DFT results

When a Rh_Si center in 4H-CSi (4H polytype, charge -2, spin 3/2, on the hexagonal site of Si, about C3v symmetry, nucleus: C with 3 Si at 1.82 Å and 1 Rh at 2.09 Å, 2.09 Å from the atom with the most spin) is calculated with HSE06, the isotropic ¹³C hyperfine coupling constant is 6.18 MHz, the b(¹³C) (where A∥ = a + 2b) is 3.49 MHz, the N↑ − N↓ in the atom's Voronoi cell is 0.157 electrons, the Ns↑ − Ns↓ in the atom's PAW sphere is 0.004 electrons and the p-projected spin magnetization within the atom's PAW sphere is 0.057 electrons.